DFT results

* InMe2(OiPr) adsorbed on α-cristobalite SiO2(101) with 4.9 single silanols per nm², coverage 0.61 per nm², intact: r²SCAN+rVV10 (remark: at best metastable, as a reacted form is lower in r2SCAN+rVV10) slab deformation energy 0.64 eV, energy cost of distorting the adsorbate from its free geometry to its adsorbed geometry 0.33 eV, interaction energy of the strained adsorbate and surface in the distortion/interaction analysis -2.68 eV, nonlocal correlation contribution to the adsorption energy (dispersion) -0.40 eV
* clean TiN(100) with adsorbed GeCl4, associative (non-dissociative) adsorption at 0.86 nm⁻²: r²SCAN+rVV10 (remark: partly dissociated, with a bond stretched by over 18%) slab deformation energy 0.74 eV, energy cost of distorting the adsorbate from its free geometry to its adsorbed geometry 5.25 eV, interaction energy of the strained adsorbate and surface in the distortion/interaction analysis -10.44 eV, nonlocal correlation contribution to the adsorption energy (dispersion) -0.60 eV, zero-point energy change upon adsorption (ΔZPE) -0.01 eV, maximum adsorbate vibrational wavenumber (harmonic approximation) 315 cm-1
* SiMe3(OH) adsorbed on amorphous HfO2 with 6.7 OH per nm², associative (non-dissociative) adsorption at 0.84 nm⁻²: r²SCAN+rVV10 (remark: one small patch, and a learned potential made the glass) slab deformation energy 0.58 eV, energy cost of distorting the adsorbate from its free geometry to its adsorbed geometry 0.12 eV, interaction energy of the strained adsorbate and surface in the distortion/interaction analysis -2.02 eV, nonlocal correlation contribution to the adsorption energy (dispersion) -0.51 eV
* SiHCl3/CoSi2(111) adsorption system, bare substrate with Si-Co-Si trilayer termination, associative (non-dissociative) adsorption at 0.91 nm⁻²: r²SCAN+rVV10 (remark: at best metastable, as a reacted form is lower in r2SCAN+rVV10) slab deformation energy 0.00 eV, energy cost of distorting the adsorbate from its free geometry to its adsorbed geometry 0.00 eV, interaction energy of the strained adsorbate and surface in the distortion/interaction analysis -0.40 eV, nonlocal correlation contribution to the adsorption energy (dispersion) -0.30 eV, zero-point energy change upon adsorption (ΔZPE) 0.01 eV, maximum adsorbate vibrational wavenumber (harmonic approximation) 2300 cm-1
* BMe3 adsorbed on Si(100)-(2×1), with one OH and one H on each dimer, and every OH on the same side of the row, associative (non-dissociative) adsorption at 0.85 nm⁻²: r²SCAN+rVV10 slab deformation energy 0.12 eV, energy cost of distorting the adsorbate from its free geometry to its adsorbed geometry 0.53 eV, interaction energy of the strained adsorbate and surface in the distortion/interaction analysis -1.16 eV, nonlocal correlation contribution to the adsorption energy (dispersion) -0.31 eV
* AlMe2Cl adsorbed on W(110), with half a layer of O in threefold hollows (2×1), associative (non-dissociative) adsorption at 0.88 nm⁻²: r²SCAN+rVV10 (remark: at best metastable, as a reacted form is lower in r2SCAN+rVV10) slab deformation energy 0.29 eV, energy cost of distorting the adsorbate from its free geometry to its adsorbed geometry 0.97 eV, interaction energy of the strained adsorbate and surface in the distortion/interaction analysis -3.15 eV, nonlocal correlation contribution to the adsorption energy (dispersion) -0.51 eV
* SiH4 adsorbed on bare β-Si3N4(0001), coverage 0.67 per nm², intact: r²SCAN+rVV10 (remark: the surface is metastable, as it has a lower form; at best metastable, as a reacted form is lower in r2SCAN+rVV10) slab deformation energy 0.18 eV, energy cost of distorting the adsorbate from its free geometry to its adsorbed geometry 0.25 eV, interaction energy of the strained adsorbate and surface in the distortion/interaction analysis -1.41 eV, nonlocal correlation contribution to the adsorption energy (dispersion) -0.20 eV, zero-point energy change upon adsorption (ΔZPE) 0.08 eV, maximum adsorbate vibrational wavenumber (harmonic approximation) 2336 cm-1
* H2S(ads) on clean Mo(110), associative (non-dissociative) adsorption at 0.89 nm⁻²: r²SCAN+rVV10 (remark: at best metastable, as a reacted form is lower in r2SCAN+rVV10) slab deformation energy 0.10 eV, energy cost of distorting the adsorbate from its free geometry to its adsorbed geometry 0.02 eV, interaction energy of the strained adsorbate and surface in the distortion/interaction analysis -1.47 eV, nonlocal correlation contribution to the adsorption energy (dispersion) -0.23 eV, zero-point energy change upon adsorption (ΔZPE) 0.09 eV, maximum adsorbate vibrational wavenumber (harmonic approximation) 2441 cm-1
* HCHO(ads) on clean Cu(111), associative (non-dissociative) adsorption at 1.14 nm⁻²: r²SCAN+rVV10 slab deformation energy 0.10 eV, energy cost of distorting the adsorbate from its free geometry to its adsorbed geometry 0.99 eV, interaction energy of the strained adsorbate and surface in the distortion/interaction analysis -1.64 eV, nonlocal correlation contribution to the adsorption energy (dispersion) -0.22 eV, zero-point energy change upon adsorption (ΔZPE) 0.05 eV, maximum adsorbate vibrational wavenumber (harmonic approximation) 3102 cm-1
* O2 adsorbed on bare C54-TiSi2(001), coverage 0.64 per nm², intact: r²SCAN+rVV10 (remark: the thin slab distorts; the surface is metastable, as it has a lower form; at best metastable, as a reacted form is lower in r2SCAN+rVV10) slab deformation energy 0.29 eV, energy cost of distorting the adsorbate from its free geometry to its adsorbed geometry 1.35 eV, interaction energy of the strained adsorbate and surface in the distortion/interaction analysis -5.19 eV, nonlocal correlation contribution to the adsorption energy (dispersion) -0.14 eV, zero-point energy change upon adsorption (ΔZPE) 0.05 eV, maximum adsorbate vibrational wavenumber (harmonic approximation) 839 cm-1
* clean c-TaN(100) substrate, distorted, after CF2 adsorption, associative (non-dissociative) adsorption at 0.65 nm⁻²: r²SCAN+rVV10 (remark: the thin slab distorts; the surface is metastable, as it has a lower form; at best metastable, as a reacted form is lower in r2SCAN+rVV10) slab deformation energy 0.92 eV, energy cost of distorting the adsorbate from its free geometry to its adsorbed geometry 0.28 eV, interaction energy of the strained adsorbate and surface in the distortion/interaction analysis -3.73 eV, nonlocal correlation contribution to the adsorption energy (dispersion) -0.16 eV, zero-point energy change upon adsorption (ΔZPE) 0.05 eV, maximum adsorbate vibrational wavenumber (harmonic approximation) 1005 cm-1
* H2S adsorbed on the hydroxylated (-111) surface of monoclinic ZrO2 carrying 2.3 terminal OH, 2.3 bridging OH and 2.3 H2O per nm², associative (non-dissociative) adsorption at 0.75 nm⁻²: r²SCAN+rVV10 slab deformation energy 0.11 eV, energy cost of distorting the adsorbate from its free geometry to its adsorbed geometry 0.00 eV, interaction energy of the strained adsorbate and surface in the distortion/interaction analysis -0.79 eV, nonlocal correlation contribution to the adsorption energy (dispersion) -0.19 eV, zero-point energy change upon adsorption (ΔZPE) 0.08 eV, maximum adsorbate vibrational wavenumber (harmonic approximation) 2681 cm-1
* N2 on a-Al2O3 with 7.2 F per nm², associative (non-dissociative) adsorption at 0.90 nm⁻²: r²SCAN+rVV10 (remark: one small patch, and a learned potential made the glass; the surface is metastable, as it has a lower form) slab deformation energy 0.09 eV, energy cost of distorting the adsorbate from its free geometry to its adsorbed geometry 0.00 eV, interaction energy of the strained adsorbate and surface in the distortion/interaction analysis -0.49 eV, nonlocal correlation contribution to the adsorption energy (dispersion) -0.09 eV, zero-point energy change upon adsorption (ΔZPE) 0.05 eV, maximum adsorbate vibrational wavenumber (harmonic approximation) 2448 cm-1
* HNMe2 adsorbed on 4H-SiC(0001), with one H on each top Si atom, associative (non-dissociative) adsorption at 1.02 nm⁻²: r²SCAN+rVV10 slab deformation energy 0.00 eV, energy cost of distorting the adsorbate from its free geometry to its adsorbed geometry 0.00 eV, interaction energy of the strained adsorbate and surface in the distortion/interaction analysis -0.25 eV, nonlocal correlation contribution to the adsorption energy (dispersion) -0.18 eV
* CO on a free-standing graphene monolayer, associative (non-dissociative) adsorption at 0.77 nm⁻²: r²SCAN+rVV10 slab deformation energy 0.00 eV, energy cost of distorting the adsorbate from its free geometry to its adsorbed geometry 0.00 eV, interaction energy of the strained adsorbate and surface in the distortion/interaction analysis -0.13 eV, nonlocal correlation contribution to the adsorption energy (dispersion) -0.08 eV, zero-point energy change upon adsorption (ΔZPE) 0.01 eV, maximum adsorbate vibrational wavenumber (harmonic approximation) 2183 cm-1
* acetic acid adsorbed on fluorinated bixbyite In2O3(111), with 3.4 bridging F per nm², coverage 0.56 per nm², intact: r²SCAN+rVV10 slab deformation energy 0.23 eV, energy cost of distorting the adsorbate from its free geometry to its adsorbed geometry 0.51 eV, interaction energy of the strained adsorbate and surface in the distortion/interaction analysis -2.33 eV, nonlocal correlation contribution to the adsorption energy (dispersion) -0.25 eV
* SiMe2(NMe2)2 adsorbed on bare Si0.5Ge0.5(100), with buckled dimers (p(2×2)), associative (non-dissociative) adsorption at 0.82 nm⁻²: r²SCAN+rVV10 (remark: one random arrangement of the alloy; at best metastable, as a reacted form is lower in r2SCAN+rVV10) slab deformation energy 0.47 eV, energy cost of distorting the adsorbate from its free geometry to its adsorbed geometry 0.54 eV, interaction energy of the strained adsorbate and surface in the distortion/interaction analysis -2.72 eV, nonlocal correlation contribution to the adsorption energy (dispersion) -0.57 eV
* H2S(ads) on clean Ag(111), associative (non-dissociative) adsorption at 0.87 nm⁻²: r²SCAN+rVV10 slab deformation energy 0.01 eV, energy cost of distorting the adsorbate from its free geometry to its adsorbed geometry 0.00 eV, interaction energy of the strained adsorbate and surface in the distortion/interaction analysis -0.43 eV, nonlocal correlation contribution to the adsorption energy (dispersion) -0.19 eV, zero-point energy change upon adsorption (ΔZPE) 0.04 eV, maximum adsorbate vibrational wavenumber (harmonic approximation) 2666 cm-1
* SiMe3(NMe2) adsorbed on Ge(100)-(2×1), with one Cl on each dimer atom, associative (non-dissociative) adsorption at 0.78 nm⁻²: r²SCAN+rVV10 slab deformation energy 0.01 eV, energy cost of distorting the adsorbate from its free geometry to its adsorbed geometry 0.01 eV, interaction energy of the strained adsorbate and surface in the distortion/interaction analysis -0.52 eV, nonlocal correlation contribution to the adsorption energy (dispersion) -0.31 eV
* HfCl4 on the GaN(0001) surface with three Cl atoms per four top-layer Ga, associative (non-dissociative) adsorption at 0.95 nm⁻²: r²SCAN+rVV10 (remark: the slab has an unscreened polarization field; a bond of the surface opens) slab deformation energy 1.74 eV, energy cost of distorting the adsorbate from its free geometry to its adsorbed geometry 1.52 eV, interaction energy of the strained adsorbate and surface in the distortion/interaction analysis -3.73 eV, nonlocal correlation contribution to the adsorption energy (dispersion) -0.49 eV, zero-point energy change upon adsorption (ΔZPE) 0.03 eV, maximum adsorbate vibrational wavenumber (harmonic approximation) 389 cm-1
* N2H4 adsorbed on hydroxylated anatase TiO2(001) with 4.7 × 10¹⁴ terminal OH per cm², associative (non-dissociative) adsorption at 0.78 nm⁻²: r²SCAN+rVV10 (remark: the real surface's reconstruction is left out) slab deformation energy 0.65 eV, energy cost of distorting the adsorbate from its free geometry to its adsorbed geometry 0.03 eV, interaction energy of the strained adsorbate and surface in the distortion/interaction analysis -1.85 eV, nonlocal correlation contribution to the adsorption energy (dispersion) -0.27 eV, zero-point energy change upon adsorption (ΔZPE) 0.12 eV, maximum adsorbate vibrational wavenumber (harmonic approximation) 3532 cm-1
* AsH3 adsorbed on bare RuAl(110), coverage 1.00 per nm², intact: r²SCAN+rVV10 (remark: at best metastable, as a reacted form is lower in r2SCAN+rVV10) slab deformation energy 0.05 eV, energy cost of distorting the adsorbate from its free geometry to its adsorbed geometry 0.04 eV, interaction energy of the strained adsorbate and surface in the distortion/interaction analysis -1.59 eV, nonlocal correlation contribution to the adsorption energy (dispersion) -0.22 eV, zero-point energy change upon adsorption (ΔZPE) 0.07 eV, maximum adsorbate vibrational wavenumber (harmonic approximation) 2184 cm-1
* EtOH adsorbed on hydroxylated β-Ga2O3(010), with 5.8 terminal OH and 5.8 bridging OH per nm², coverage 0.73 per nm², intact: r²SCAN+rVV10 slab deformation energy 0.35 eV, energy cost of distorting the adsorbate from its free geometry to its adsorbed geometry 0.05 eV, interaction energy of the strained adsorbate and surface in the distortion/interaction analysis -1.52 eV, nonlocal correlation contribution to the adsorption energy (dispersion) -0.31 eV
* SiH2I2 adsorbed on a free monolayer of h-BN, coverage 0.74 per nm², intact: r²SCAN+rVV10 slab deformation energy 0.00 eV, energy cost of distorting the adsorbate from its free geometry to its adsorbed geometry 0.00 eV, interaction energy of the strained adsorbate and surface in the distortion/interaction analysis -0.39 eV, nonlocal correlation contribution to the adsorption energy (dispersion) -0.27 eV, zero-point energy change upon adsorption (ΔZPE) 0.01 eV, maximum adsorbate vibrational wavenumber (harmonic approximation) 2261 cm-1